Computed values

formula & space group & method & result \\
\hline
ZnCo5Zr2B2 & P4/mbm & r²SCAN & minimum cobalt–boron bond distance d$_{min}$ 2.09 Å; minimum zirconium–boron bond distance d$_{min}$ 2.52 Å; minimum cobalt–zinc bond distance d$_{min}$ 2.55 Å \\
SrScMg2In4 & R-3m & r²SCAN & minimum magnesium–indium bond distance d$_{min}$ 2.92 Å; minimum scandium–indium bond distance d$_{min}$ 3.06 Å; minimum strontium–indium bond distance d$_{min}$ 3.50 Å \\
PdPtAu6 & P4/mmm & r²SCAN & shortest Au–Au distance 2.87 Å; minimum palladium–gold bond distance d$_{min}$ 2.87 Å; minimum platinum–gold bond distance d$_{min}$ 2.88 Å \\
Mn$_2$Pd$_8$Pt & C2/m, no. 12 & r²SCAN & minimum manganese–palladium bond distance d$_{min}$ 2.70 Å; minimum palladium–platinum bond distance d$_{min}$ 2.73 Å \\
RbHgPuSe$_3$ & Cmcm, no. 63 & r2SCAN+rVV10 & minimum mercury–selenium bond distance d$_{min}$ 2.60 Å; minimum plutonium–selenium bond distance d$_{min}$ 2.95 Å; minimum rubidium–selenium bond distance d$_{min}$ 3.43 Å \\
HfRh$_5$Al$_4$ & P4/mmm, no. 123 & r²SCAN & minimum rhodium–aluminum bond distance d$_{min}$ 2.56 Å; minimum hafnium–rhodium bond distance d$_{min}$ 2.84 Å \\
Sc$_2$ZrZn$_2$ & P4/mbm, no. 127 & r²SCAN & shortest Zn–Zn distance 2.71 Å; minimum scandium–zinc bond distance d$_{min}$ 2.77 Å; minimum zirconium–zinc bond distance d$_{min}$ 3.06 Å \\
MgCrB14 & Imma & r²SCAN & shortest B–B distance 1.72 Å; minimum chromium–boron bond distance d$_{min}$ 2.14 Å; minimum magnesium–boron bond distance d$_{min}$ 2.38 Å \\
KPbLaCl$_6$ & P4$_2$nm, no. 102 & r2SCAN+rVV10 & minimum lanthanum–chlorine bond distance d$_{min}$ 2.80 Å; minimum lead–chlorine bond distance d$_{min}$ 2.88 Å; minimum potassium–chlorine bond distance d$_{min}$ 3.01 Å \\
BaPt$_2$Ga$_5$ & Immm, no. 71 & r²SCAN & minimum platinum–gallium bond distance d$_{min}$ 2.39 Å; minimum barium–gallium bond distance d$_{min}$ 3.48 Å \\
C$_6$H$_5$N$_2$NaO$_6$ & C2, no. 5 & r2SCAN+rVV10 & minimum oxygen–hydrogen bond distance d$_{min}$ 0.97 Å; minimum carbon–hydrogen bond distance d$_{min}$ 1.08 Å; minimum oxygen–nitrogen bond distance d$_{min}$ 1.23 Å; minimum carbon–oxygen bond distance d$_{min}$ 1.27 Å; shortest C–C distance 1.36 Å; minimum sodium–oxygen bond distance d$_{min}$ 2.34 Å \\
Rb3HSe2O8 & C2/c & r²SCAN & minimum hydrogen–oxygen bond distance d$_{min}$ 1.21 Å; minimum selenium–oxygen bond distance d$_{min}$ 1.63 Å; minimum rubidium–oxygen bond distance d$_{min}$ 2.86 Å \\
Li$_4$Mn$_3$NbS$_8$ & R-3m, no. 166 & r²SCAN & minimum manganese–sulfur bond distance d$_{min}$ 2.46 Å; minimum niobium–sulfur bond distance d$_{min}$ 2.48 Å; minimum lithium–sulfur bond distance d$_{min}$ 2.58 Å \\
C$_{14}$H$_{40}$Si$_6$ & P-1, no. 2 & r2SCAN+rVV10 & minimum carbon–hydrogen bond distance d$_{min}$ 1.09 Å; minimum silicon–hydrogen bond distance d$_{min}$ 1.49 Å; minimum silicon–carbon bond distance d$_{min}$ 1.87 Å \\
Na$_2$Mg$_3$SnAs$_4$ & Cm, no. 8 & r2SCAN+rVV10 & minimum magnesium–arsenic bond distance d$_{min}$ 2.54 Å; minimum tin–arsenic bond distance d$_{min}$ 2.60 Å; minimum sodium–arsenic bond distance d$_{min}$ 2.97 Å \\
Pd$_6$SnTeS & I4mm, no. 107 & r²SCAN & minimum palladium–sulfur bond distance d$_{min}$ 2.33 Å; minimum palladium–tellurium bond distance d$_{min}$ 2.73 Å; minimum palladium–tin bond distance d$_{min}$ 2.80 Å; shortest Pd–Pd distance 2.82 Å \\
LaMgSb$_3$ & Pbcm, no. 57 & r2SCAN+rVV10 & shortest Sb–Sb distance 2.89 Å; minimum magnesium–antimony bond distance d$_{min}$ 2.92 Å; minimum lanthanum–antimony bond distance d$_{min}$ 3.21 Å \\
Au3AlBi & P-1 & r²SCAN & minimum gold–aluminum bond distance d$_{min}$ 2.52 Å; minimum gold–bismuth bond distance d$_{min}$ 2.89 Å \\
AgAl & P4/nmm, no. 129 & r²SCAN & minimum silver–aluminum bond distance d$_{min}$ 2.73 Å \\
Ra$_2$InSbO$_6$ & Fm-3m, no. 225 & r²SCAN & minimum antimony–oxygen bond distance d$_{min}$ 2.01 Å; minimum indium–oxygen bond distance d$_{min}$ 2.19 Å; minimum radium–oxygen bond distance d$_{min}$ 2.97 Å \\
Cs$_3$Ag$_3$Bi$_2$ & R-3m, no. 166 & r2SCAN+rVV10 & minimum silver–bismuth bond distance d$_{min}$ 2.78 Å; minimum cesium–bismuth bond distance d$_{min}$ 3.80 Å \\
YMg$_4$Pd$_{15}$ & P4/mmm, no. 123 & r²SCAN & minimum magnesium–palladium bond distance d$_{min}$ 2.76 Å; shortest Pd–Pd distance 2.76 Å; minimum yttrium–palladium bond distance d$_{min}$ 2.83 Å \\
WRhPt$_2$ & Pmmn, no. 59 & r²SCAN & minimum tungsten–rhodium bond distance d$_{min}$ 2.68 Å; minimum rhodium–platinum bond distance d$_{min}$ 2.71 Å \\
C$_6$H$_4$BF$_3$O$_2$ (trifluorophenylboronic acid) & P-1, no. 2 & r2SCAN+rVV10 & minimum hydrogen–oxygen bond distance d$_{min}$ 0.98 Å; minimum carbon–hydrogen bond distance d$_{min}$ 1.08 Å; minimum carbon–fluorine bond distance d$_{min}$ 1.33 Å; minimum boron–oxygen bond distance d$_{min}$ 1.36 Å; shortest C–C distance 1.38 Å \\